Computed values

Within r2SCAN+rVV10, I4/mmm VNi3(101) on C2/m BiS2(10-1) is found to have an interfacial dipole shift of -0.84 eV. AgHfO(PO4) [C2/c] was studied in DFT (r2SCAN), where its √⟨u_a²⟩ of Ag at 298 K equals 0.177 Å, its √⟨u_b²⟩ of Ag at 298 K equals 0.078 Å, its Ag c-axis RMS displacement at 298 K equals 0.241 Å, its √⟨u_a²⟩ of Hf at 298 K equals 0.079 Å, its √⟨u_b²⟩ of Hf at 298 K equals 0.079 Å and its Hf c-axis RMS displacement at 298 K equals 0.067 Å. Within DFT (r2SCAN), WPtAu [P4/nmm, No. 129] is found to have a Vzz at the W nucleus of -3.42 ×10²¹ V/m², a Vzz at the Pt nucleus of 1.24 ×10²¹ V/m², a Pt quadrupolar asymmetry parameter ηQ of 0.00, a Vzz at the Au nucleus of 6.81 ×10²¹ V/m² and an Au quadrupolar asymmetry parameter ηQ of 0.00. Fe2(SeO3)3 [P63/m] was studied in r2SCAN + SOC, where its mL(Fe) with spins along the c direction equals 0.016 μ_B and its iron orbital moment m_orb for S ∥ a equals 0.017 μ_B. Within r2SCAN with HSE06 band edges, substitutional Nb on the Hf site in ordered BaHf0.5Ti0.5O3 [P4mm, No. 99] (in the growth limit that most favours this defect) is found to have a midgap formation energy of -1.21 eV. A Se-on-In antisite in BiInSe3 [R3m, No. 160] was studied in hybrid DFT (HSE06) (remark: further charges may be stable), where its (+1/-1) CTL above the VBM equals 0.62 eV and its (+1/-1) CTL below the CBM equals 0.60 eV. Within DFT (r2SCAN), SrCaAl [Pnma, No. 62] is found to have a θCW of 33 K. Within r2SCAN with HSE06 band edges, Fe on Mg's site in inverse spinel MgGa2O4 [Imma] (in the growth that favours it most) is found to have a midgap formation energy of -0.86 eV. The Mössbauer signal from 197Au nuclei in CaPdAuGe [P4/nmm, No. 129] was studied in DFT (r2SCAN), where its QS(Au) equals -1.36 mm/s, its Vzz at the Au nucleus equals -12.9 ×10²¹ V/m² and its Au quadrupolar asymmetry parameter ηQ equals 0.00. Cu2CdSiSe2S2 [Fmm2, No. 42] was studied in DFT (r2SCAN), where its √⟨u_a²⟩ of S at 298 K equals 0.095 Å, its √⟨u_b²⟩ of S at 298 K equals 0.100 Å and its S c-axis RMS displacement at 298 K equals 0.099 Å. YbPO4 [I41/amd] was studied in DFT (r2SCAN), where its calculated bandgap equals 0.87 eV. Within DFT (r2SCAN), Au4Si [Im-3m, No. 229] is found to have a Vzz at the Au nucleus of -20.2 ×10²¹ V/m², an Au quadrupolar asymmetry parameter ηQ of 0.00, a magnitude of CQ(Au) of 268 MHz and a position of the highest-frequency peak in the gold NQR spectrum of 134 MHz. Ga on La's site in La2GaN3 [C2/c] (site 8f at 0.24 0.21 0.85) was studied in r2SCAN with HSE06 band edges, where its zero-phonon line for hole capture in charge state -1 equals 2.03 eV, its reorganization energy for hole capture by the q = -1 defect equals 0.71 eV, its mean phonon energy Eph for capture of a hole by the -1 charge state equals 43 meV, its Huang–Rhys factor (lower bound) for hole capture in the -1 charge state equals 16.6, its classical activation energy for non-radiative capture of a hole by the defect with charge -1 equals 0.61 eV and its peak emission energy Eem for hole capture at charge -1 (if radiative) equals 1.32 eV. Ba4Pt2Zn3 [C2/m, No. 12] was studied in DFT (r2SCAN), where its magnetic moment per atom equals 0.00 μ_B/atom. Within DFT (r2SCAN), Fe2RhPt [Cmmm, No. 65] is found to have a Vzz at the Pt nucleus of -6.39 ×10²¹ V/m² and a Pt quadrupolar asymmetry parameter ηQ of 0.49. Within r2SCAN with HSE06 band edges, substitutional Ni on the Te site in beta-TeO3 (in equilibrium with the host's decomposition products) is found to have an energy of formation for net charge -2 with the electron chemical potential at the VBM of 8.87 eV and an energy of formation for net charge -3 with the electron chemical potential at the VBM of 12.36 eV.